[DFT-PBEsol] polar orthorhombic (Pca21) ZrO2 with Sc on 6.25% of the cation sites and compensating vacancies on 1.56% of the O sites, (001) film at +1% biaxial strain, one quasi-random Zr30Sc2O63 cell (remark: not checked against measurements): average clamped static dielectric constant = 27.3, εzz^S (static, z along the film normal) = 28.8, direction-averaged optical permittivity = 5.45, ε11^S (static, a = long axis) = 23.1, strain-clamped static dielectric constant εbb = 29.9, clamped static relative permittivity along the polar axis c = 28.8
[r²SCAN+rVV10 with PBEsol's Born charges and ε∞] Sr5Ti4O13 in the Ruddlesden-Popper structure, (001) film clamped to the lattice of SrMoO3, space group Cmc21, the ideal Ruddlesden-Popper cell's axes a ≤ b, single domain at 0 K and fixed strain (remark: this method missed its lab check; the cell is polar, so this may be a frozen ferroelectric's response): mean static relative permittivity = 79.8, total (electronic + ionic) out-of-plane dielectric constant = 36.0, εs along a = 102, εb(0) = 102, static permittivity parallel to the c axis = 36.0
[DFT (LDA)] monoclinic (P21/c) Hf0.5Zr0.5O2 with Gd on 6.25% and Ce on 3.12% of cation sites and compensating vacancies on 1.56% of O sites, fully relaxed, single Zr15Hf14Gd2CeO63 SQS: average clamped static dielectric constant = 18.7, minimum principal value of the static relative permittivity tensor at fixed strain = 15.8, second-largest principal static permittivity at constant strain = 19.2, maximum principal static dielectric constant, strain-clamped = 21.1
[r²SCAN+rVV10] Mg-doped monoclinic HfO2 (P21/c) with Mg on 3.12% of cation sites and charge-compensating vacancies on 1.56% of O sites, lattice-matched to the polar phase's (001) plane under -1% biaxial strain, own minimum-energy orientation, cation disorder from a single Hf31MgO63 SQS (remark: not checked against measurements): average clamped static dielectric constant = 16.5, clamped out-of-plane static dielectric constant with the long axis normal to the film and the 2-fold axis in-plane = 14.3, direction-averaged optical permittivity = 4.54, minimum principal value of the static relative permittivity tensor at fixed strain = 13.9, second-largest principal static permittivity at constant strain = 17.5, maximum principal static dielectric constant, strain-clamped = 18.2
[DFT-PBEsol] Al-doped monoclinic Hf0.5Zr0.5O2 (P21/c) with Al on 6.25% of cation sites and charge-compensating vacancies on 1.56% of O sites, lattice-matched to the polar phase's (111) plane under -2% biaxial strain, own minimum-energy orientation, cation disorder from a single Hf15Zr15Al2O63 SQS (remark: not checked against measurements; the monoclinic phase is strongly distorted): average clamped static dielectric constant = 21.9, εr,⊥ (static, clamped), long axis ~55° and twofold axis ~55° to the film's normal, normal within its acute angle = 20.2, direction-averaged optical permittivity = 5.01, minimum principal value of the static relative permittivity tensor at fixed strain = 16.3, second-largest principal static permittivity at constant strain = 21.4, maximum principal static dielectric constant, strain-clamped = 28.2
[r²SCAN+rVV10 with PBEsol's Born charges and ε∞] rutile TiO2/GeO2 (110) superlattice, 2 and 1 cation planes in turn, stress-free, space group Cmmm, the ideal rutile cell's axes a ≤ b, single domain at 0 K and fixed strain (remark: this method missed its lab check; undoped rutile TiO2 comes out much too soft): mean static relative permittivity = 95.0, static k value (out of plane) = 37.8, εs along a = 55.8, εb(0) = 55.8, static permittivity parallel to the c axis = 174
[r²SCAN+rVV10 with PBEsol's Born charges and ε∞] Al-substituted rutile TiO2 with interstitial hydrogen (8-f.u. supercell, 1 Al_Ti, 1 H_i), most stable configuration found, (110)-oriented film coherently strained on IrO2, P1 symmetry, axes of the ideal rutile cell with a ≤ b, monodomain, 0 K, fixed strain (remark: this method missed its lab check; the cell is polar, so this may be a frozen ferroelectric's response; undoped rutile TiO2 comes out much too soft): mean static relative permittivity = 71.6, total (electronic + ionic) out-of-plane dielectric constant = 90.6, εs along a = 68.0, εb(0) = 77.1, static permittivity parallel to the c axis = 69.6
[DFT-r2SCAN] orthorhombic Pca2₁ HfO2 with Zr on 75% of cation sites, the dopants ordered in consecutive neighbouring cation planes perpendicular to the polar phase's b axis, Zr24Hf8O64 cell at its equilibrium lattice parameters: average clamped static dielectric constant = 24.7, ε11^S (static, a = long axis) = 21.2, strain-clamped static dielectric constant εbb = 26.9, clamped static relative permittivity along the polar axis c = 26.1